Calculated properties

- cubic niobium (Nb) (space group Im-3m), freestanding 1.82-nm-thick (111)-oriented thin film, conduction along [1-21] at 300 K, 19 atomic planes thick: RPBE on rescaled r2SCAN geometries (remark: not checked against measurements; functionals differ widely on its moments) ballistic conductance per width (Fermi level shifted by -0.2 eV) 20.3 G₀/nm, ballistic conductance per width (Fermi level shifted by -0.1 eV) 16.8 G₀/nm, ballistic conductance per width (Fermi level shifted by +0.1 eV) 13.9 G₀/nm, ballistic conductance per width (Fermi level shifted by +0.2 eV) 13.2 G₀/nm
- hexagonal ruthenium (Ru) (space group P63/mmc), freestanding 2.99-nm-thick (0001)-oriented thin film, 14-atomic-layer slab, ordered H adsorption on the top side at a coverage of 7.9 × 10¹⁴ atoms/cm², conduction along [11-20] at 300 K: PBEsol on rescaled r2SCAN geometries (remark: not checked against measurements) ballistic conductance per width (Fermi level shifted by -0.2 eV) 49.8 G₀/nm, ballistic conductance per width (Fermi level shifted by -0.1 eV) 51.3 G₀/nm, ballistic conductance per width (Fermi level shifted by +0.1 eV) 55.0 G₀/nm, ballistic conductance per width (Fermi level shifted by +0.2 eV) 55.9 G₀/nm
- tetragonal tantalum phosphide (TaP) (space group I41md), freestanding 0.57-nm-thick (001)-oriented thin film, 4 atomic planes, different top and bottom terminations (top: Ta), ordered array of 9 F adatoms per nm² on the upper surface, at 300 K, current flow in the poorer-conducting in-plane ⟨100⟩ direction: RPBE on rescaled r2SCAN geometries (remark: not checked against measurements) ballistic conductance per width (Fermi level shifted by -0.2 eV) 3.00 G₀/nm, ballistic conductance per width (Fermi level shifted by -0.1 eV) 2.56 G₀/nm, ballistic conductance per width (Fermi level shifted by +0.1 eV) 2.65 G₀/nm, ballistic conductance per width (Fermi level shifted by +0.2 eV) 2.43 G₀/nm
- hexagonal tantalum nitride (TaN) (space group P-6m2), freestanding 1.3-nm-thick (0001)-oriented thin film, 9 atomic planes, Ta termination on each side, ordered Cl adsorption on the top surface at 6.7 atoms nm⁻², [11-20] transport at 300 K: PBEsol + non-self-consistent spin-orbit coupling on rescaled r2SCAN geometries (remark: not checked against measurements; a slightly lower magnetic state may exist; the adsorbed atoms are so close that they probably repel and overlap) ballistic conductance per width 4.52 G₀/nm, ballistic conductance per cross-sectional area 0.271 ×10¹⁵ S/m², ratio to the bulk's ballistic conductance per area 14.3, ratio to the bulk's conductivity (at the same constant relaxation time) 12.8
- ZrSi2 (space group Cmcm), free-standing 0.73 nm thick (001) film, 4 atomic layers, 300 K, current along [100]: PBEsol + non-self-consistent spin-orbit coupling on rescaled r2SCAN geometries (remark: not checked against measurements) ballistic conductance per width 3.79 G₀/nm, ballistic conductance per cross-sectional area 0.404 ×10¹⁵ S/m², ratio to the bulk's ballistic conductance per area 1.19, ratio to the bulk's conductivity (at the same constant relaxation time) 0.879
- Pt2Al3 (space group P-3m1), free-standing 0.85 nm thick (01-12) film, 12 atomic layers, 300 K, current along [2-1-10]: r2SCAN (remark: not checked against measurements) ballistic conductance per width (Fermi level shifted by -0.2 eV) 5.51 G₀/nm, ballistic conductance per width (Fermi level shifted by -0.1 eV) 5.71 G₀/nm, ballistic conductance per width (Fermi level shifted by +0.1 eV) 5.41 G₀/nm, ballistic conductance per width (Fermi level shifted by +0.2 eV) 4.68 G₀/nm
- orthorhombic hafnium disilicide (HfSi2) (space group Cmcm), freestanding 0.55-nm-thick (001)-oriented thin film, conduction along [1-10] at 300 K, 3 atomic planes thick: r2SCAN (remark: not checked against measurements) ballistic conductance per width (Fermi level shifted by -0.2 eV) 3.79 G₀/nm, ballistic conductance per width (Fermi level shifted by -0.1 eV) 3.73 G₀/nm, ballistic conductance per width (Fermi level shifted by +0.1 eV) 4.24 G₀/nm, ballistic conductance per width (Fermi level shifted by +0.2 eV) 3.82 G₀/nm
- orthorhombic rhodium silicide (RhSi) (space group Pnma), freestanding 0.77-nm-thick (010)-oriented thin film, conduction along [001] at 300 K, 5 atomic planes thick: PBEsol on rescaled r2SCAN geometries (remark: not checked against measurements; functionals differ widely on its moments) ballistic conductance per width 2.99 G₀/nm, ballistic conductance per cross-sectional area 0.301 ×10¹⁵ S/m², ratio to the bulk's ballistic conductance per area 1.25, ratio to the bulk's conductivity (at the same constant relaxation time) 0.834
- hexagonal Al3Ir (space group P63/mmc), freestanding 1.07-nm-thick (11-20)-oriented thin film, conduction along [1-100] at 300 K, 5 atomic planes thick: RPBE on rescaled r2SCAN geometries (remark: not checked against measurements) ballistic conductance per width 6.00 G₀/nm, ballistic conductance per cross-sectional area 0.431 ×10¹⁵ S/m², ratio to the bulk's ballistic conductance per area 1.69, ratio to the bulk's conductivity (at the same constant relaxation time) 1.63
- hexagonal titanium (Ti) (space group P63/mmc), freestanding 3.01-nm-thick (0001)-oriented thin film, conduction along [11-20] at 300 K, 13 atomic planes thick: RPBE on rescaled r2SCAN geometries (remark: not checked against measurements; functionals differ widely on its moments) ballistic conductance per width 23.8 G₀/nm, ballistic conductance per cross-sectional area 0.604 ×10¹⁵ S/m², ratio to the bulk's ballistic conductance per area 0.974, ratio to the bulk's conductivity (at the same constant relaxation time) 0.871, share of the ballistic conductance in the majority spin channel 51 %
- Pt2Si (space group I4/mmm), free-standing 0.66 nm thick (101) film, 6 atomic layers, both faces Pt-terminated and cut 0.82 Å above the next Si layer, 300 K, current along [010]: PBEsol on rescaled r2SCAN geometries (remark: not checked against measurements) ballistic conductance per width (Fermi level shifted by -0.2 eV) 4.07 G₀/nm, ballistic conductance per width (Fermi level shifted by -0.1 eV) 4.11 G₀/nm, ballistic conductance per width (Fermi level shifted by +0.1 eV) 4.31 G₀/nm, ballistic conductance per width (Fermi level shifted by +0.2 eV) 4.88 G₀/nm
- tetragonal tantalum arsenide (TaAs) (space group I41md), freestanding 1.17-nm-thick (001)-oriented thin film, 8-atomic-layer asymmetric slab, ordered H adsorption on the Ta-terminated top side at 8.4 × 10¹⁴ atoms/cm², 300 K, conduction along the high-conductance in-plane <100> axis: RPBE on rescaled r2SCAN geometries (remark: not checked against measurements) ballistic conductance per width (Fermi level shifted by -0.2 eV) 7.97 G₀/nm, ballistic conductance per width (Fermi level shifted by -0.1 eV) 8.10 G₀/nm, ballistic conductance per width (Fermi level shifted by +0.1 eV) 5.26 G₀/nm, ballistic conductance per width (Fermi level shifted by +0.2 eV) 4.30 G₀/nm
- cubic cobalt disilicide (CoSi2) (space group Fm-3m), freestanding 1.13-nm-thick (110)-oriented thin film, 6-atomic-layer slab, ordered N adsorption on the top side at a coverage of 5 × 10¹⁴ atoms/cm², conduction along [001] at 300 K: r2SCAN (remark: not checked against measurements; the adsorbed layer is unstable against desorbing as molecules) ballistic conductance per width 5.60 G₀/nm, ballistic conductance per cross-sectional area 0.385 ×10¹⁵ S/m², ratio to the bulk's ballistic conductance per area 0.485, ratio to the bulk's conductivity (at the same constant relaxation time) 0.215, ratio to the clean film's ballistic conductance (along the same crystal direction) 1.02
- Al3Sc (space group Pm-3m), free-standing 0.94 nm thick (111) film, 4 atomic layers, 300 K, current along [10-1]: RPBE on rescaled r2SCAN geometries (remark: not checked against measurements) ballistic conductance per width (Fermi level shifted by -0.1 eV) 4.91 G₀/nm, ballistic conductance per width (Fermi level shifted by +0.2 eV) 5.40 G₀/nm
- MoP (space group P-6m2), free-standing 1.12 nm thick (10-10) film, 8 atomic layers, unlike faces with the top one P-terminated, with 9.7 O atoms/nm² adsorbed in an ordered layer on the top face, 300 K, current along [1-210]: r2SCAN (remark: not checked against measurements) ballistic conductance per width (Fermi level shifted by -0.2 eV) 6.72 G₀/nm, ballistic conductance per width (Fermi level shifted by -0.1 eV) 6.91 G₀/nm, ballistic conductance per width (Fermi level shifted by +0.1 eV) 7.04 G₀/nm, ballistic conductance per width (Fermi level shifted by +0.2 eV) 7.01 G₀/nm
- orthorhombic Ru2Si (space group Pnma), freestanding 0.2-nm-thick (010)-oriented thin film, 1 atom thick, at 300 K, current in the [001] direction: PBEsol on rescaled r2SCAN geometries (remark: not checked against measurements) ballistic conductance per width 1.81 G₀/nm, ballistic conductance per cross-sectional area 0.704 ×10¹⁵ S/m², ratio to the bulk's ballistic conductance per area 1.29, ratio to the bulk's conductivity (at the same constant relaxation time) 1.17, share of the ballistic conductance in the majority spin channel 54 %
- tetragonal titanium aluminide (TiAl) (space group P4/mmm), freestanding 1.83-nm-thick (110)-oriented thin film, 13-layer film with Al termination top and bottom, indexed on the four-atom cell, 300 K, I ∥ [1-10]: r2SCAN (remark: not checked against measurements; magnetic here, unlike the bulk, perhaps spuriously; functionals differ widely on its moments) ballistic conductance per width 13.6 G₀/nm, ballistic conductance per cross-sectional area 0.575 ×10¹⁵ S/m², ratio to the bulk's ballistic conductance per area 0.684, ratio to the bulk's conductivity (at the same constant relaxation time) 0.645, share of the ballistic conductance in the majority spin channel 52 %
- cubic tungsten (W) (space group Im-3m), freestanding 1.12-nm-thick (110)-oriented thin film, 5-atomic-layer slab, ordered Cl adsorption on the top side at a coverage of 7 × 10¹⁴ atoms/cm², conduction along [001] at 300 K: RPBE on rescaled r2SCAN geometries (remark: not checked against measurements; the adsorbed atoms are so close that they probably repel and overlap) ballistic conductance per width 11.6 G₀/nm, ballistic conductance per cross-sectional area 0.796 ×10¹⁵ S/m², ratio to the bulk's ballistic conductance per area 0.884, ratio to the bulk's conductivity (at the same constant relaxation time) 0.603, ratio to the clean film's ballistic conductance (along the same crystal direction) 0.663
- Pd2Al3 (space group P-3m1), free-standing 3 nm thick (10-10) film, 25 atomic layers, both faces Al-terminated, 300 K, current along [0001]: r2SCAN (remark: not checked against measurements) ballistic conductance per width 12.7 G₀/nm, ballistic conductance per cross-sectional area 0.329 ×10¹⁵ S/m², ratio to the bulk's ballistic conductance per area 0.757, ratio to the bulk's conductivity (at the same constant relaxation time) 0.709
- tetragonal niobium phosphide (NbP) (space group I41md), freestanding 0.66-nm-thick (112)-oriented thin film, asymmetric slab of 6 atomic layers, ordered H adlayer of 3.4 atoms/nm² on the Nb-terminated top surface, T = 300 K, transport along [1-10]: RPBE on rescaled r2SCAN geometries (remark: not checked against measurements) ballistic conductance per width 2.55 G₀/nm, ballistic conductance per cross-sectional area 0.300 ×10¹⁵ S/m², ratio to the bulk's ballistic conductance per area 4.38, ratio to the bulk's conductivity (at the same constant relaxation time) 1.76
- cubic PtAl (space group P213), freestanding 1.22-nm-thick (100)-oriented thin film, 10 atomic layers, Al/Pt termination on both surfaces, each cut 0.92 Å above the next Al/Pt layer, ordered H adlayer on the top surface at 4.2 atoms/nm², T = 300 K, transport along the lower-conductance in-plane <100> direction: PBEsol + non-self-consistent spin-orbit coupling on rescaled r2SCAN geometries (remark: not checked against measurements) ballistic conductance per width 4.07 G₀/nm, ballistic conductance per cross-sectional area 0.259 ×10¹⁵ S/m², ratio to the bulk's ballistic conductance per area 1.31, ratio to the bulk's conductivity (at the same constant relaxation time) 1.13, ratio to the clean film's ballistic conductance (along the same crystal direction) 0.874
- cubic tantalum carbide (TaC) (space group Fm-3m), freestanding 1.11-nm-thick (110)-oriented thin film, conduction along [1-10] at 300 K, 7 atomic planes thick: RPBE on rescaled r2SCAN geometries (remark: not checked against measurements) ballistic conductance per width (Fermi level shifted by -0.2 eV) 8.73 G₀/nm, ballistic conductance per width (Fermi level shifted by -0.1 eV) 8.42 G₀/nm, ballistic conductance per width (Fermi level shifted by +0.1 eV) 9.13 G₀/nm, ballistic conductance per width (Fermi level shifted by +0.2 eV) 9.03 G₀/nm
- tetragonal Al3Hf (space group I4/mmm), freestanding 0.47-nm-thick (112)-oriented thin film, D0₂₂ structure, 2 atomic layers, 300 K, current along [1-10]: r2SCAN (remark: not checked against measurements) ballistic conductance per width 2.24 G₀/nm, ballistic conductance per cross-sectional area 0.369 ×10¹⁵ S/m², ratio to the bulk's ballistic conductance per area 0.794, ratio to the bulk's conductivity (at the same constant relaxation time) 0.587
- cubic gold (Au) (space group Fm-3m), freestanding 1.19-nm-thick (111)-oriented thin film, 5-atomic-layer slab, ordered N adsorption on the top side at a coverage of 6.8 × 10¹⁴ atoms/cm², conduction along [10-1] at 300 K: PBEsol on rescaled r2SCAN geometries (remark: not checked against measurements) ballistic conductance per width (Fermi level shifted by -0.2 eV) 8.37 G₀/nm, ballistic conductance per width (Fermi level shifted by -0.1 eV) 8.68 G₀/nm, ballistic conductance per width (Fermi level shifted by +0.1 eV) 8.32 G₀/nm, ballistic conductance per width (Fermi level shifted by +0.2 eV) 7.88 G₀/nm